Zr3Ni2Si3 [Cmcm] by r2SCAN → imaginary part of the dielectric constant due to interband transitions at 3 eV 14, imaginary part of the dielectric constant due to interband transitions at 5 eV 10
CuHfZn$_{2}$ [F$\bar{4}$3m] by r2SCAN → total DOS at the Fermi energy calculated with SOC 0.31 per eV per atom, spin-orbit-corrected cohesive energy E$_{coh}$ 3.39 eV atom⁻¹
YbAG (Al$_{5}$O$_{12}$Yb$_{3}$) by r2SCAN → E(next same-spin CB) − E(lowest CB) 0.00 eV, hole density-of-states effective mass 24 m0, effective valence band density of states (300 K) 3e+21 per cm³, splitting between the top valence band and the next same-spin band 0.00 eV
MnO$_{6}$Sb$_{2}$ [P321] by r2SCAN+U → energy separation between the spin-up and spin-down valence band maxima 0.17 eV, onset of opposite-spin states above the bottom of the conduction band 0.09 eV